DFT results

Fe4 Si7 Zr4 (No. 139) was studied in r²SCAN, where its L* value equals 75, its CIELAB a* equals 3, its b* value equals 0.00 and its chroma in the CIE L*a*b* colour space equals 3.
C35H33NO4S (No. 1) was studied in r2SCAN+rVV10, where its dNN(C–H) equals 1.08 Å, its dNN(C–O) equals 1.22 Å, its NN C–C separation equals 1.34 Å, its dNN(O–S) equals 1.44 Å and its dNN(C–N) equals 1.46 Å.
Within r2SCAN + spin-orbit coupling, ordered Cs0.5Rb1.5AuP (No. 6) is found to have an energy separation of the spin-split valence bands of 0.00 meV, a spin-orbit-induced spin splitting in the conduction band of 6 meV and a spin-splitting parameter α of the conduction band of 0.30 eV Å.
Ga1 Mg2 Zn1 (No. 11) was studied in r²SCAN, where its real part of the dielectric constant at a wavelength of 633 nm equals -15 and its dielectric loss factor ε″ at 633 nm wavelength equals 47.
NbPt9Sn2 (P4/mmm) was studied in r²SCAN, where its ΔHf equals -0.48 eV/atom.
Within r²SCAN, Sr2SnSi2 (Cmmm) is found to have a Si-site Vzz of -2.38 ×10²¹ V/m² and an EFG asymmetry parameter η at the Si site of 0.45.
Within r²SCAN, Cu1 Ir2 La4 (No. 12) is found to have an elastic stiffness C44 of 24.1 GPa, an elastic stiffness C55 of 17.4 GPa, an elastic stiffness C66 of 14.0 GPa, an elastic stiffness C15 of 0.7 GPa, an elastic stiffness C25 of -1.5 GPa and an elastic stiffness C35 of -1.3 GPa.
Au2 Ga4 La3 (No. 12) was studied in r²SCAN, where its Fermi-level density of states equals 0.50 per eV per atom.
Fe1 Mn3 (No. 63) was studied in r²SCAN, where its saturation magnetization equals 1.14 T and its P(EF) equals -30 %.
Within r2SCAN+U, Au2 Ga1 Ni1 O4 (No. 164) is found to have a logarithmic volume derivative of the magnetic moment of 0.54 and a modulus of hydrostatic compression of 167 GPa.
La3IrPt (C2/m) was studied in r²SCAN, where its reflectance (λ = 450 nm) equals 40 %, its reflectance (λ = 550 nm) equals 37 %, its reflectance (λ = 633 nm) equals 44 % and its reflectance (λ = 650 nm) equals 45 %.
Within r²SCAN, Co2 Hf3 In3 (No. 189) is found to have an imaginary part of the dielectric constant due to interband transitions at 0.5 eV of 49, an imaginary part of the dielectric constant due to interband transitions at 0.75 eV of 37, an imaginary part of the dielectric constant due to interband transitions at 1 eV of 21, an imaginary part of the dielectric constant due to interband transitions at 1.25 eV of 25, an imaginary part of the dielectric constant due to interband transitions at 1.5 eV of 26 and an imaginary part of the dielectric constant due to interband transitions at 2 eV of 28.
Within r2SCAN+U, Cr1 Ho1 O6 Te1 (No. 163) (remark: 4f levels left out; 4f moments left out) is found to have a band gap pressure coefficient of 20.9 meV/GPa, a theoretical dE_g/d ln V of -3.41 eV, a logarithmic volume derivative of the magnetic moment of 0.12 and a modulus of hydrostatic compression of 163 GPa.
Fe1 Nb2 V3 (No. 166) was studied in r²SCAN, where its net magnetization equals 0.00 Bohr magnetons per atom.
C12H8MnN4S2 (No. 15) was studied in r2SCAN+rVV10, where its B/G ratio equals 2.00, its vl equals 3.60 km/s, its shear-wave speed cs equals 1.97 km/s, its average sound velocity equals 2.20 km/s, its TD equals 289 K and its minimum phonon thermal conductivity equals 0.82 W m-1 K-1.
Al1 Hf1 Si1 (No. 63) was studied in r²SCAN, where its absorption cross section per particle volume (C_abs/V) for a small sphere immersed in water, 400 to 700 nm equals 11 μm²/μm³ and its absorption cross section per particle volume (C_abs/V) for a small sphere immersed in water, 700 to 1350 nm equals 5.8 μm²/μm³.